DFT results

Tungsten-site scandium in β-tungsten diphosphide (1-in-12 replacement) was studied in HSEsol, where its density of states within about 0.4 eV of the Fermi energy equals 0.153 states/eV per atom.
Within PBEsol, N substituting for O in La2Y2Ge2O [I4/mmm] (1 in 5) (remark: doubtful: the average over energy may be far from the value at the Fermi level itself, and can even change the other way) is found to have a density of states within about 0.4 eV of the Fermi energy of 0.731 states/eV per atom.
Within HSE06, Bi substituting for Mo (site 3 of 3) in TaMo3Se8 [Pm] (1 in 6) is found to have a density of states within about 0.4 eV of the Fermi energy of 0.242 states/eV per atom.
Within HISS, Mn substituting for Al in AlB2 [P6/mmm] (1 in 24) is found to have a density of states within about 0.4 eV of the Fermi energy of 0.103 states/eV per atom, a near-EF spin polarization of -1.77 %, a net μ_spin per cell of 4.118 μ_B and a maximum spin magnetic moment on a single atom of 4.086 μ_B.
Within r2SCAN+rVV10+SOC, tungsten-site molybdenum (site 1 of 3) in NbW3Se6Te2 [Pm] (1-in-6 replacement) is found to have a density of states within about 0.4 eV of the Fermi energy of 0.280 states/eV per atom.
Within PBEsol, a neutral nickel vacancy defect in La2Ni2Sn [P4/mbm] (30-atom supercell) is found to have a density of states within about 0.4 eV of the Fermi energy of 0.740 states/eV per atom.
Within SCAN+rVV10, a neutral magnesium interstitial in Mg2Sc2Cu [I4/mmm] (25-atom supercell) (remark: doubtful: the average over energy may be far from the value at the Fermi level itself, and can even change the other way) is found to have a density of states within about 0.4 eV of the Fermi energy of 0.739 states/eV per atom.
Within r2SCAN+D3(BJ)-ATM, titanium-site bismuth (site 2 of 3) in Ti10Ga6N [P-31m] (1-in-20 replacement) is found to have a density of states within about 0.4 eV of the Fermi energy of 0.765 states/eV per atom.
Within r2SCAN+SOC, SrZn3Ga9 [P-1] is found to have a density of states within about 0.4 eV of the Fermi energy of 0.319 states/eV per atom.
P substituting for C in MgTi2C [R3m] (1 in 7) was studied in AM05, where its density of states within about 0.4 eV of the Fermi energy equals 0.763 states/eV per atom.
Tin-site aluminum in ordered Sn0.1Ge0.9 [I-4m2] (1-in-5 replacement) was studied in r2SCAN+SOC, where its density of states within about 0.4 eV of the Fermi energy equals 0.099 states/eV per atom.
A neutral gold vacancy defect (site 4 of 4) in AuAgIn [P3m1] (48-atom supercell) was studied in r2SCAN (remark: doubtful), where its density of states within about 0.4 eV of the Fermi energy equals 0.278 states/eV per atom.
V2W5C2N5 [P3m1] was studied in AM05, where its density of states within about 0.4 eV of the Fermi energy equals 0.328 states/eV per atom.
GaAl6P3As4 [P-1] was studied in PBEsol+D3(BJ), where its density of states within about 0.4 eV of the Fermi energy equals 0.369 states/eV per atom.
A neutral lanthanum vacancy defect (next to 7 Ga and 4 La) in La3Ga3Al [P-1] (28-atom supercell) was studied in r2SCAN+SOC, where its density of states within about 0.4 eV of the Fermi energy equals 0.662 states/eV per atom.
Within WC, Ti3MoSi4 [Cmc21] is found to have a density of states within about 0.4 eV of the Fermi energy of 0.596 states/eV per atom.
Within vdW-DF2, niobium-site tantalum (site 3 of 3) in Nb5Ru6Pt [C2/m] (1-in-10 replacement) is found to have a density of states within about 0.4 eV of the Fermi energy of 0.842 states/eV per atom.
Within optB88-vdW, CuPd15Ag20 [Cm] is found to have a density of states within about 0.4 eV of the Fermi energy of 0.399 states/eV per atom.
Within PBEsol, phosphorus-site bismuth in YCo2P2 [P-3m1] (1-in-12 replacement) is found to have a density of states within about 0.4 eV of the Fermi energy of 0.674 states/eV per atom.
Within PBEsol, Pb substituting for In (site 2 of 2) in Mg12RhIn3 [P4/mmm] (1 in 6) is found to have a density of states within about 0.4 eV of the Fermi energy of 0.427 states/eV per atom.
Silver-site copper in La5Ag2Sb [I4/mcm] (1-in-8 replacement) was studied in r2SCAN, where its density of states within about 0.4 eV of the Fermi energy equals 1.136 states/eV per atom.
Within PBEsol, a neutral Mn-on-Sb antisite in Mn2CoSb [F-43m] (32-atom cell) (remark: doubtful) is found to have a density of states within about 0.4 eV of the Fermi energy of 0.783 states/eV per atom, a near-EF spin polarization of 54.42 %, a net μ_spin per cell of 34 μ_B and a maximum spin magnetic moment on a single atom of 3.325 μ_B.
Iodine-site selenium in Cs2TaI6 [Fm-3m] (1-in-24 replacement) was studied in PBEsol, where its density of states within about 0.4 eV of the Fermi energy equals 0.622 states/eV per atom.
Ca2Rh6B [Fm-3m] was studied in LDA, where its density of states within about 0.4 eV of the Fermi energy equals 0.844 states/eV per atom.